Within r²SCAN+SOC, MgAu7Al2 in I4/mmm is found to have a density of states N(E) averaged over approximately E<sub>F</sub> ± 0.2 eV of 0.287 states/eV per atom.
BaMgPt<sub>2</sub>Al in I-4m2, No. 119 was studied in r2SCAN meta-GGA, where its density of states N(E) averaged over approximately E<sub>F</sub> ± 0.2 eV equals 0.430 states/eV per atom.